At the ωB97X-D3(BJ) level, the reactant complex of the gas-phase ligand exchange MoOCl3 + Al(N(CH3)2)3 → MoO(N(CH3)2)Cl2 + Al(N(CH3)2)2Cl (doublet state) shows a d(Mo–Cl) for the bond broken by the reaction of 2.31 Å, a MBO(Mo–Cl) for the bond broken during the reaction of 1.10, a d(Al–N) for the bond broken by the reaction of 1.88 Å, a MBO(Al–N) for the bond broken during the reaction of 0.71, a Mo–N distance (bond formed in the reaction) of 2.32 Å and a Mayer bond order for the molybdenum–nitrogen bond established in the course of the reaction of 0.49.

According to ωB97X-D3(BJ), the entrance-channel complex of the gas-phase MoCl4 + CH3CH2OH → Mo(CH3CH2O)Cl3 + HCl protolysis (total spin 1) has a d(Mo–Cl) for the bond broken by the reaction of 2.26 Å, a MBO(Mo–Cl) for the bond broken during the reaction of 1.02, a d(H–O) for the bond broken by the reaction of 0.97 Å, a MBO(H–O) for the bond broken during the reaction of 0.94, a Mo–O distance (bond formed in the reaction) of 2.24 Å and a Mayer bond order for the molybdenum–oxygen bond established in the course of the reaction of 0.27.